r2SCAN+rVV10//rev-vdW-DF2 run on loss of one Cl from adsorbed cyclopentadienyltitanium trichloride to AlH2* producing CpTiCl2* and AlH2Cl* on Al-terminated γ-TiAl(110) (remark: the same calculation in rev-vdW-DF2 missed its lab check; the energy of spin polarization is rev-vdW-DF2's; the slab's lower magnetic state isn't used) finished: activation barrier from the separately adsorbed reactants = 0.28 eV
scalar-relativistic r2SCAN run on an isolated pair of neutral V and Cu atoms, lowest electronic state found, spin-unrestricted finished: net number of unpaired spins (0.2 Å apart) = 4, net number of unpaired spins (0.25 Å apart) = 4, net number of unpaired spins (0.3 Å apart) = 4, net number of unpaired spins (0.35 Å apart) = 2, net number of unpaired spins (0.4 Å apart) = 2, net number of unpaired spins (0.45 Å apart) = 0.00
HSE06 (relaxed in HSE06) run on N_O in amorphous In-Zn oxide (In:Zn = 1:3), site: O, original bond lengths: O–Zn 1.99 and 2.02 Å, O–In 2.13 and 2.30 Å (remark: a learned potential made the glass; not checked against measurements, and a related check on crystals missed; one site in one model) finished: transition level below conduction band (+1/0) = 1.15 eV, transition level below conduction band (0/-1) = 1.19 eV, transition level above valence band (+1/-1) = 1.01 eV, transition level above valence band (+1/0) = 1.03 eV, transition level above valence band (0/-1) = 1.00 eV
LDA on r2SCAN geometries run on Nb (Im-3m, No. 229), (112) CTB, after in-plane rigid-body translation from the ideal structure, 3% tensile strain normal to the plane, including work against the constant stress (remark: not checked against measurements) finished: fault energy = 259 mJ/m²
ωB97M-V//r2SCAN+rVV10 run on bare wurtzite ZnO(10-10), reaction Zn* + 2 Hacac(g) → Zn vacancy holding 2 H + Zn(acac)2(g) at a top Zn atom (originally bonded to 3 O), 1.34 nm² cell (remark: r2SCAN+rVV10 missed its lab check on which materials etch) finished: overall reaction energy per atom removed = -1.04 eV
HSE06 run on alpha-Al2O3 (R-3c, No. 167), indium-on-aluminum substitution (In_{Al}), charge -1, spin 1/2, about C3 symmetry, nucleus: Al with 6 O at 1.85 to 1.99 Å, 4.84 Å from the atom with the most spin, mean of 3 alike (remark: this charge is never the stable one; the isotropic part lacks core polarization) finished: isotropic ²⁷Al hyperfine coupling a = 11.6 MHz, axial ²⁷Al hyperfine coupling b (A∥ = a + 2b) = 0.34 MHz
LDA run on HfO2 (Pca2₁), stress-free, single domain, axis 1 the long one and 3 along the polarization as counted from fluorite (remark: not checked against measurements) finished: elastic constant C44 = 97 GPa, elastic constant C55 = 103 GPa, elastic constant C66 = 145 GPa
r2SCAN run on W (Pm-3n, No. 223), bound vacancy–oxygen pair, lowest-energy W site, O coordinated by 4 W (remark: rough, from a coarse k-mesh) finished: relaxation volume = -2.9 Å³